crystal & symmetry & case & functional & remark & result \\
\hline
Li8S3O & Pm-3m & +0.75% biaxial strain in the (001) plane & PBE & - & hole effective mass (harmonic mean over directions) 0.800 m_0; energy difference ΔE with respect to the unstrained lattice 0.523 meV/atom; average in-plane normal stress (+ tensile, − compressive) 0.822 GPa \\
Cd6S5Se & P3m1 & - & AM05 & - & hole effective mass (harmonic mean over directions) 0.356 m_0 \\
Cs2YAgF6 & Fm-3m & +4.5% biaxial strain in the (110) plane & PBE & doubtful & hole effective mass (harmonic mean over directions) 2.322 m_0 \\
YScInN3 & Cm & +3% shear strain between [001] and [010] & PBEsol & - & hole effective mass (harmonic mean over directions) 0.455 m_0; energy difference ΔE with respect to the unstrained lattice 4.159 meV/atom; shearing stress (τ) 3.483 GPa \\
Sc2InGaO6 & P-3m1 & +1.5% uniaxial strain along [11-20] & PBEsol & - & hole effective mass (harmonic mean over directions) 0.636 m_0 \\
Sc3BN4 & Pm & - & RPBE & - & hole effective mass (harmonic mean over directions) 1.033 m_0 \\
LaScBi2O6 & R3 & - & r2SCAN+rVV10 & doubtful & hole effective mass (harmonic mean over directions) 2.381 m_0 \\
Zn4Sn2SiGeN8 & P1 & -2% biaxial strain in the (001) plane & r2SCAN & - & hole effective mass (harmonic mean over directions) 0.502 m_0 \\
GaInO3 & R3c & -1.5% biaxial strain in the (0001) plane & WC & - & hole effective mass (harmonic mean over directions) 1.418 m_0; energy difference ΔE with respect to the unstrained lattice 6.149 meV/atom; average in-plane normal stress (+ tensile, − compressive) -5.944 GPa \\
InGaN2 & R-3m & - & PBEsol & doubtful & hole effective mass (harmonic mean over directions) 0.598 m_0 \\
TiSi3O8 & P3m1 & +4.5% biaxial strain in the (10-10) plane & PBEsol & - & hole effective mass (harmonic mean over directions) 1.413 m_0; energy difference ΔE with respect to the unstrained lattice 43.65 meV/atom; average in-plane normal stress (+ tensile, − compressive) 8.385 GPa \\
Ga3AlN4 & Pm & - & PBE & - & hole effective mass (harmonic mean over directions) 0.557 m_0 \\
Li2TaNbO6 & R-3 & +1.6% biaxial strain in the (0001) plane, other dimensions held & TPSS & - & hole effective mass (harmonic mean over directions) 1.819 m_0 \\
ScInN2 & Pna2_1 & - & PBEsol & doubtful & hole effective mass (harmonic mean over directions) 2.646 m_0 \\
laffittite (AgHgAsS3) & - & - & PW91 & - & hole effective mass (harmonic mean over directions) 1.149 m_0 \\
α-LiAlO2 & R-3m & - & PW91 & - & hole effective mass (harmonic mean over directions) 1.658 m_0 \\